With transition-state theory on optB88-vdW//r2SCAN+rVV10, we obtain for the reaction OH* + APTES → C9H22NO3Si* + H2O (APTES = (3-aminopropyl)triethoxysilane) on SiOCH, modeled as methylated amorphous SiO2 with 2.8 Si-CH3 and 1.4 OH per nm² (10 Pa gas pressure, 1.45 nm² cell) (remark: r2SCAN+rVV10 missed its lab check on sticking probabilities; one patch of a glass that a learned potential made; the slab may have a lower form; with estimated vibrations) a log10 k_fwd (k_fwd in s⁻¹, adsorbed reactant) at 250 °C of -4.0.
With PBEsol, we obtain for Ir3Al surface alloy on Ir(111), confined to the top layer (remark: the added element's arrangement is assumed) an electron work function of 5.33 eV.
Calculations on substitutional Rh in Si-I (charge 0, spin 1/2, about C3v symmetry, nucleus: Si with 4 Si at 2.35 to 2.36 Å, 6.06 Å from the atom with the most spin, mean of 3 alike) with DD-PBE0 on HSE06 geometries (remark: sensitive to the k-mesh; the isotropic part lacks core polarization) yield a ²⁹Si isotropic hyperfine coupling constant of -33.3 MHz and a ²⁹Si dipolar hyperfine coupling T (A∥ = a_iso + 2T) of -4.86 MHz.
Calculations on the reaction Al(CH3)2Cl* → Al(CH3)2* + Cl* on Ni(111) with harmonic transition-state theory on RPBE//rev-vdW-DF2 (remark: the path may not begin at the reactant's pose; it probably has a faster way to split) yield a log10 of the backward rate constant in site⁻¹ s⁻¹ at 300 °C and unit coverages of 10.6 and a log10 of the reaction probability per gas-surface collision at 300 °C of -3.9.
Calculations on the aqueous equilibrium [Ru(H2O)6]²⁺ + C2H8N2 ⇌ [Ru(C2H8N2)(H2O)4]²⁺ + 2 H2O (ligand, in any protonation state: ethylenediamine) with r2SCAN-D4/SMD//B3LYP-D4 with 12 explicit outer waters (remark: the same calculation in ωB97M-V/SMD missed its lab check; the method's mean absolute error on like measurements is 1.9 log units; a structure keeps a stray imaginary mode) yield a log10 of the stability constant at 25 °C of 19.6.
With rev-vdW-DF2, we obtain for the hydrogen-transfer step NH3* + Me-amd* → NH2* + HMe-amd* over Ru(10-11) (HMe-amd: N,N'-dimethylacetamidine, Me-amd: N,N'-dimethylacetamidinate) (remark: this method missed its lab check; the barrier may be too low, as DFT didn't follow the whole path) an activation barrier with respect to the separately adsorbed reactants of 0.94 eV.
With PBE0-D3(BJ), we obtain for gaseous TaH(NMe2)4 a dipole moment of 1.84 D, an E(HOMO) of -5.89 eV, a computed HOMO-LUMO energy gap of 5.59 eV, a ZPE of 879.4 kJ mol⁻¹, a S° at T = 298 K of 606 J/(mol K) and a harmonic IR peak position of the most intense band of 2978 cm⁻¹.
With r2SCAN, we obtain for interstitial Cl at the 90° Shockley partial in Ge [Fd-3m] (Burgers vector 1/6⟨112⟩, line along ⟨110⟩, glide plane (111), core structure: glide set, with the double-period reconstruction, one defect per 16.1 Å of line) (remark: this method missed its lab check in Si) a binding energy to the dislocation (positive = attractive) for a mid-gap Fermi level, charge state -1 at the core and +1 in the bulk of 1.60 eV and a segregation energy to the dislocation for charge state +1, sign chosen so that positive means attraction of 1.61 eV.